DFT results

At the r2SCAN+rVV10 level, an ultrathin sheet of monoclinic Sn₂ZrF₈ (C2/m, monoclinic) (1 layer) shows an electron affinity (EA) of 2.01 eV.
At the hybrid DFT (HSE06) level, a (001) slab of aragonite (calcium carbonate) (7.9 Å film) shows an electron affinity (EA) of 0.71 eV.